Task: estimate the rev-vdW-DF2 result for the band of the rock of CH3 bonded to C (mixed with the rock of CH2 bonded to C and N; the 2nd highest in wavenumber of 3 such; one mode per cell) at the reacting site after the step O-H* + SiMe3(NEt2) → O-SiMe2(NEt2)* + CH4 on (101) surface of α-cristobalite SiO₂ with 4.9 Q³ silanols/nm² (1.6 nm² supercell) (remark: such values missed their lab check in r2SCAN+rVV10; the product may have lower forms).
Answer: harmonic vibrational frequency 1111 cm⁻¹